Calculated properties

When ScGe2NbO8 (I-4m2, No. 119) is calculated with PBEsol, the elastic Debye temperature is 610.0 K.

We ran TPSS on the (100) surface of BiCuSeO (P4/nmm) (3.9 Å film) and found that its calculated smallest direct gap is 0.566 eV.

When rhombohedral germanium telluride(11-20) surface (16.9 Å thick) is calculated with PBEsol (remark: doubtful: it includes the strain energy of another functional's geometry), the surface energy is 0.40 J/m2.

When neutral antisite As on the Fe sublattice (As_Fe) in As2FeAlO6 (R3m, No. 160) (40-site supercell) is calculated with LDA, the net spin moment of the cell is 15 μB and the largest spin moment on one atom is 4.089 μB.

We ran PBEsol on Ga2Al3As4Sb(11-20) surface (R3m, No. 160) (6.1 Å thick) and found that its electron affinity is 4.99 eV.

We ran HSE06@PBE on a 2D sheet of MoSeTe (R3m, No. 160) (3L) (remark: doubtful) and found that its ionization potential is 5.58 eV.

We ran LDA on Sb substituting for Si (Sb_Si) (site 2 of 3) in 6H-silicon carbide (substitution level 1/24) and found that its calculated widest gap near the Fermi level is 1.776 eV and its calculated gap between filled and empty levels is 0.000 eV. In the lab, undoped SiC (6H, P63mc) shows a band gap of 3.02 eV (indirect).

We ran r²SCAN on a (10-10)-oriented surface of potassium fluorotitanate (K2TiF6) (P-3m1, No. 164) (14.8 Å thick) and found that its surface energy is 0.25 J/m2.

When LuTlAsCl (R3m, No. 160) is calculated with PBE+D3(BJ), the electron effective mass is 0.72 m_e.

We ran r²SCAN on the neutral Ti vacancy (V_Ti) in TiSi2C3 (I-4m2, No. 119) (54-site supercell) and found that its largest spin moment on one atom is 0.233 μB.

When ScVBr6 (P-31m, No. 162) is calculated with HSE03, the largest spin moment on one atom is 1.919 μB.

When a 2D sheet of carbon (C) (R-3m, No. 166) (3L) is calculated with LDA, the cleavage energy is 0.24 J/m2.

We ran PBEsol on CsCl-type GdCd(110) surface (Pm-3m, No. 221) (5.3 Å thick) and found that its mean distance to the nearest neighbour is 3.137 Å, its distance between the film's outermost nuclei is 2.780 Å and its shortest distance between two atoms is 3.137 Å.

When a neutral Si vacancy (site 5 of 5) in CSi5 (P3m1) (24-atom cell) is calculated with PBEsol, the largest shift of a host atom is 0.441 Å.

We ran LDA on PdNi(001) surface (C2/m, No. 12) (13.0 Å thick) and found that its magnetic moment is 0.53 μB/atom.

When N substituting for S (N_S) in rock-salt barium sulfide (Fm-3m, No. 225) (12.5% N-doped) is calculated with r²SCAN, the net spin moment of the cell is 1 μB and the largest spin moment on one atom is 0.939 μB.